DFT results

[r2SCAN+rVV10] trigonal VW2Se2S4 in P3m1, no. 156: nearest neighbours (W–S) = 2.42 Å, nearest neighbours (V–Se) = 2.46 Å